Within PBEsol+D3, a neutral vacancy on the Zn sublattice (V_Zn) (site 3 of 4) in CdMgO6Zn4 (#156) (cell size N_atoms = 36) (remark: doubtful: the moment doesn't fit the electron count, so bands are partly filled on this k-mesh) is found to have a M_tot per cell of 1.843 μ_B and a maximum atom-resolved spin moment of 0.373 μ_B.
Within PET-OMAD-S (machine-learned potential), C6GeSi4Sn (#8) is found to have a G_VRH of 139.6 GPa, a modulus of elasticity (Hill average) of 336.6 GPa, a highest Gamma-point phonon wavenumber of the calculated cell of 855.1 cm^-1, a ΔH_mix relative to SnSi5C6 (Cm) and SnGe5C6 (Cm) of 10.69 meV/atom, a Poisson's ratio (Hill) of 0.205 and a Vickers hardness HV from an empirical formula of 21.09 GPa.
Within RPBE, the Al3Ga2N6Sc(010) surface (#12) (t_film = 4.5 Å) is found to have a calculated band-gap energy of 0.0 eV.
Within PBE+D3(BJ), a nanosheet of O4PbSn3 (#38) (number of layers: 1) is found to have a formation energy per atom of -1.2 eV/atom.